formula & symmetry & functional & theoretical bandgap energy [eV] & experiment \\
\hline
ferroelectric sodium nitrite & - & HSE06 hybrid DFT & 4.4 & optical gap 3.14 eV (single crystal, 298 K, approximate, optical absorption edge) \\
WMg$_2$Ca$_2$Sb$_2$O$_{12}$ & C2/m, #12 & HSE06 hybrid DFT & 4.4 & - \\